{"compound": "tetragonal molybdenum silicide MoSi2", "space_group": "I4/mmm, no. 139", "system": "free-standing 0.59 nm thick (101) film, atomic layers: 6, termination: Si on Mo (both surfaces), as-cut outer layer spacing: 0.99 Å, adsorbate: Cl (ordered, top surface), coverage: 7.4 atoms/nm²", "method": "RPBE on rescaled r2SCAN geometries", "DOS(E_F) normalised by the number of atoms in the conductor [states/(eV atom)]": 0.319}
{"compound": "an O vacancy near the interface of amorphous Al2O3 on amorphous InGaZnO4", "system": "1.4 Å into the amorphous Al2O3 from interface 2, total charge +1, reaction: H in the O vacancy → the vacancy + H on a nearby anion", "method": "HISS", "remark": "one path at one site in one model; may include a change elsewhere in the stack; more than one step, with one saddle converged; not checked against measurements", "forward activation energy [eV]": 2.52}